DFT results

TlCaF5·H2O (Cm)
functional: HSE06
theoretical min. direct gap: 3.35 eV

Ga4Ge9P10Te3 (#200)
functional: r²SCAN+rVV10
ΔE_f: -0.11 eV atom⁻¹

monoclinic distrontium silicate
functional: r²SCAN
ΔE_f: -3.30 eV atom⁻¹
experiment: formation enthalpy -2329 kJ/mol (monoclinic)

Zr2HfC2 (#15)
functional: r²SCAN
average volume per atom: 15.5 Å^3/atom

Hf2ON2 (#1)
functional: an optimally tuned hybrid with spin-orbit coupling
theoretical energy band gap: 3.15 eV

MnLaSbO6 (#149)
functional: r²SCAN+U
shear modulus: 61 GPa
Young's modulus: 161 GPa

Sn2Ca3As2Se2 (#164)
functional: r²SCAN+rVV10
average surface energy of the equilibrium crystal shape: 0.47 J m⁻²
area fraction of the dominant facet family in the Wulff shape: 51 %
flatness of the crystal's equilibrium form: 1.71
elongation of the crystal's equilibrium form: 1
ECS sphericity: 0.81
formation energy of a 5 nm nanoparticle: -1.277 eV atom⁻¹

In9Mg (#123)
functional: r²SCAN+rVV10, harmonic
r2SCAN wavenumber of the lowest Γ-point optical phonon (negative when imaginary): 11 cm⁻¹
r2SCAN wavenumber of the highest optical mode at Γ excluding the non-analytical term: 198 cm⁻¹
lowest cell-doubling phonon frequency (r2SCAN, negative if imaginary): 3 cm⁻¹
highest lattice vibrational frequency from the r2SCAN meta-GGA: 228 cm⁻¹

Ni5Te3 (#59), (102) surface, non-spin-polarized
functional: r²SCAN
electron work function: 4.43 eV

ZnCd5O6 (#12)
functional: r²SCAN
high-frequency dielectric constant ε_∞ (r2SCAN): 5.73

CaGe4O9 (C2)
functional: HSE06
theoretical min. direct gap: 5.10 eV
theoretical E_g^SOC: 5.10 eV

CaO3 (#41)
functional: r²SCAN
theoretical density: 3.03 g/cm3
E_hull (compound itself excluded from the hull): 89 meV/atom
cohesive energy E_c: 4.19 eV atom⁻¹

RbCu2VSeS3 (Ama2), (010) surface
functional: r²SCAN
valence band maximum below the vacuum level: 4.11 eV

Sr2YSc2O6 (I4/mmm)
functional: r²SCAN
K_0: 129 GPa

Gd2CrMo2O12 (Pba2)
functional: r²SCAN
remark: the magnetic order is undecided
largest atomic magnetic moment: 6.85 μ_B
magnetic polarization J: 0.00 T
energy by which FM order is favored over the best competing order: 0.0 meV per magnetic atom

OsRa2O6 (#164)
functional: r²SCAN
shear modulus: 37 GPa
Young's modulus: 96 GPa